| Compound | Symmetry | Functional | Result | experiment |
|---|---|---|---|---|
| Ca3SbCl3 | Pm-3m, no. 221 | r2SCAN+rVV10 | ρ 2.79 g/cm3; E_hull (compound itself excluded from the hull) 75 meV per atom; energy of cohesion 4.10 eV per atom | - |
| Cs2PdP2 | Cmcm, no. 63 | r2SCAN+rVV10 | ρ 4.63 g/cm3; E_hull (compound itself excluded from the hull) -95 meV per atom; energy of cohesion 3.29 eV per atom | - |
| Mn6Fe3Si3O16 | C2, no. 5 | r2SCAN | ρ 4.77 g/cm3; E_hull (compound itself excluded from the hull) 61 meV per atom; energy of cohesion 5.48 eV per atom | - |
| A15 Nb3Ge | Pm-3n | PBE | ρ 8.48 g/cm3; E_hull (compound itself excluded from the hull) 38 meV per atom; energy of cohesion 6.46 eV per atom; DOS(E_F) 1.75 per eV per atom | density 8.47 g/cm³ (β-W type, X-ray density) |
| Ru2CrSi | Fm-3m | PBE | ρ 9.07 g/cm3; E_hull (compound itself excluded from the hull) -95 meV per atom; energy of cohesion 5.97 eV per atom | - |
| Ta7Ni6 | R-3m | r2SCAN | ρ 14.51 g/cm3; energy of cohesion 6.70 eV per atom; DOS(E_F) 0.955 per eV per atom | - |
| LaLuAl2O6 | R32, no. 155 | r2SCAN | ρ 7.37 g/cm3; E_hull (compound itself excluded from the hull) 62 meV per atom; energy of cohesion 6.80 eV per atom | - |
| lutetium oxyfluoride | R-3m, no. 166 | r2SCAN+rVV10 | ρ 9.49 g/cm3; E_hull (compound itself excluded from the hull) 7 meV per atom; energy of cohesion 6.97 eV per atom | - |